{"formula": "p(2×2)-O/Ir(111) (0.25 ML, fcc hollow)", "case": "surface Ir atom (bonded to 9 Ir, and to N of the adsorbate; 1.3 Å below the adsorbate-free surface's top heavy atom) beside intact adsorbed pyrrole, coverage 0.98 per nm²", "xc": "RPBE ΔSCF on r²SCAN+rVV10 geometries", "remark": "its lab check passed, but had no case like this; a bond of the surface opens", "EB(Ir 4f7/2) (EF = 0, calibrated to one experimental line) [eV]": 60.83, "Ir 4f7/2 chemical shift referenced to the substrate's own Ir 4f7/2 line [eV]": 0.02}